Computed values

r2SCAN+rVV10 predicts that the reaction Si-C + HCl → Si-Cl + H-C of one molecule with one Si-C bond in a-SiC:H with 42 at.% H (modeled as Si$_{40}$C$_{44}$H$_{60}$) (once reacted, for a typical 1.95 Å bond whose attacked Si has 1 H and 3 C neighbours and whose leaving C has 4 Si neighbours at 108°, 109° and 110° to the bond) (remark: the glass is a bond-switching model) has a Bader charge of the attacked Si of 2.76 e, a Bader charge of the leaving C of -2.05 e, a Bader charge of the molecule's Cl of -0.77 e and a Bader charge of the transferred H of 0.06 e.
r2SCAN+rVV10 gives the reaction Si-C + CH3OH → Si-OCH3 + H-C of one molecule with one Si-C bond in SiOCN (amorphous, 11 at% H, model formula Si$_{40}$O$_{40}$N$_{18}$C$_{10}$H$_{14}$) (transition state for one representative 1.84 Å Si–C bond, attacked Si coordinated by 1 O and 3 C, leaving C by 2 H and 2 Si at 105°, 109° and 114° to that bond) (remark: the glass is a bond-switching model) a Bader charge of the attacked Si of 2.82 e, a Bader charge of the leaving C of -1.34 e, a Bader charge of the molecule's O of -1.28 e and a Bader charge of the transferred H of 0.46 e.
r2SCAN+rVV10 predicts that the reaction Si-O + H2 → Si-H + H-O of one molecule with one Si-O bond in amorphous Zn2SiO4 (at one 1.62 Å bond picked for a low transition state, with the attacked Si bonded to 4 O, and the leaving O to 1 Si and 2 Zn at angles of 120° and 141° to the bond, in the product) (remark: a learned potential made the glass; other bonds change too; reducing the cations instead may be far more favourable; the attacked bond doesn't fully break) has a Bader charge of the attacked Si of 3.16 e, a Bader charge of the leaving O of -1.43 e, a Bader charge of the molecule's attacking H of -0.63 e and a Bader charge of the transferred H of 0.66 e.
r2SCAN+rVV10 gives the reaction Si-C + H2S → Si-SH + H-C of one molecule with one Si-C bond in hydrogen-free a-SiOC containing 9 at.% carbon (Si$_{42}$C$_{10}$O$_{64}$ cell) (at one 1.97 Å bond picked for a low product, with the attacked Si bonded to 3 O and 1 C, and the leaving C to 4 Si at angles of 100°, 110° and 111° to the bond, with the molecule beside it, before it reacts) (remark: the glass is a bond-switching model) a Bader charge of the attacked Si of 3.12 e, a Bader charge of the leaving C of -2.72 e, a Bader charge of the molecule's S of 0.05 e and a Bader charge of the transferred H of -0.01 e.